Si(100)-(2×1), with one F on each dimer atom, Zr atom (in C9H17N2Zr; bonded to 2 N and 5 C, and to 2 F of the surface) of reacted ZrCp(NMe2)3 (split into C9H17FN2Zr (with F from the slab, on F) and C2H6N (on Si)), coverage 0.85 per nm² / HSE06 ΔSCF on r²SCAN+rVV10 geometries (remark: not checked against measurements; other products may be lower; less sure for a transition metal in a compound) / Zr 3d5/2 CLS relative to gas-phase ZrCp(NMe2)3 reference (Zr bonded to 3 N and 5 C) 0.98 eV
hydroxylated m-ZrO₂(-111) at a bridging OH coverage of 4.5 nm⁻², surface Zr atom (bonded to 7 O and H; 1.7 Å below the adsorbate-free surface's top heavy atom) beside intact adsorbed trisilylamine, adsorbate coverage of 0.75 per nm² / r²SCAN ΔSCF on r²SCAN+rVV10 geometries (remark: its lab check passed, but had no case like this; less sure for a transition metal in a compound) / Zr 3d5/2 relative binding energy (substrate line set to zero) 0.11 eV / initial-state contribution to the Zr 3d5/2 core-level shift relative to the substrate peak 0.13 eV / final-state term of ΔE_B(Zr 3d5/2) relative to the substrate peak -0.02 eV
(101)-oriented α-cristobalite SiO₂ with 4.9 × 10¹⁴ surface F atoms/cm², Zr atom (bonded to 4 N, and to F of the surface) of intact adsorbed Zr(NMe2)4, adsorbate coverage of 0.61 per nm² / r²SCAN ΔSCF on r²SCAN+rVV10 geometries (remark: not checked against measurements; at best metastable, as a reacted form is lower; less sure for a transition metal in a compound) / Zr 3d5/2 XPS binding-energy shift relative to Zr bonded to 4 N in gas-phase tetrakis(dimethylamino)zirconium 1.20 eV / initial-state part of the Zr 3d5/2 shift (relative to Zr bonded to 4 N in gaseous Zr(NMe2)4) 1.73 eV / final-state (screening) part of the Zr 3d5/2 shift (relative to Zr bonded to 4 N in gaseous Zr(NMe2)4) -0.53 eV